Simulation summary

formula & space group & case & functional & remark & result \\
\hline
a 6-atom Pd cluster on monolayer MoSe2 & - & lowest flat-lying form & r2SCAN+rVV10 & - & shortest Pd-Pd distance within the cluster 2.75 Å; shortest distance to a surface Se atom 2.38 Å; net Bader charge on the cluster -0.01 e; net Hirshfeld spin moment on the cluster 0.0 μB; adhesion energy against the free cluster frozen in this shape (positive if bound) 7.34 eV \\
GeH₄ adsorbed on the clean GaN(10-10) surface & - & coverage 1.01 per nm², reacted: split into GeH3 (on N) and H (on Ga), 1 Ge-H bond opened & HSE06-D3//r2SCAN+rVV10 & not checked against measurements; other products may be lower & reactive adsorption energy from the gas (negative if exothermic) -2.16 eV \\
OsSi & Pm-3m & unsupported nanowire of diameter 0.81 nm with its axis along [100], made, 12 atoms per repeat, as Os6Si6 & RPBE on rescaled r2SCAN geometries & this method missed its lab check on elements' work functions & work function 4.50 eV \\
baddeleyite-type HfO₂ & - & Ba_Hf-Ta_Hf complex, charge -1, atom: Ba with 7 O at 2.36 to 2.59 Å, part of the defect & PBEsol ΔSCF on r2SCAN geometries & such values missed their lab check, which had only other elements & core-level Ba 3d binding-energy shift (relative to Ba on Hf's site at charge -2) 0.27 eV \\